HSE06 predicts that a neutral Pb vacancy (V_Pb) (site 2 of 4) in Pb7HgTe8 in Pmmm (32-atom host supercell) has a theoretical widest gap near the Fermi level of 0.506 eV and a theoretical gap between filled and empty levels of 0.000 eV.
r2SCAN gives CdHg3Se2S2 in Cmm2 a volume of 28 Å³ per atom.